Simulation summary

We ran HSE06 on LiGa$_{2}$Al$_{4}$SnAs$_{7}$ (P3m1, No. 156) and found that its phonon mean free path at 50% cumulative lattice thermal conductivity at 300 K (BTE, HSE06) is 37.7 nm, its orientation-averaged phonon thermal conductivity at 300 K excluding phonon-isotope scattering (BTE with the HSE06 hybrid functional) is 7.82 W/(m K), its fractional four-phonon scattering rate Γ$_{4}$/Γ$_{tot}$ of heat-carrying phonons at 300 K from the HSE06 Boltzmann transport equation (BTE) is 19.1 % and its κ$_{L}$ along the highest-κ$_{L}$ direction (BTE, HSE06, 300 K) is 11.30 W/(m K).

When CaTi$_{2}$O$_{4}$ (Cmcm, No. 63) is calculated with HSE06, the phonon mean free path at 50% cumulative lattice thermal conductivity at 300 K (BTE, HSE06) is 36.1 nm and the fractional four-phonon scattering rate Γ$_{4}$/Γ$_{tot}$ of heat-carrying phonons at 300 K from the HSE06 Boltzmann transport equation (BTE) is 7.3 %.